First-principles data

Within PBEsol, harmonic, SrCo2Al9 [P6/mmm] (element: Al) is found to have a PBEsol rms displacement of Al along one axis at 298 K of 0.085 Å.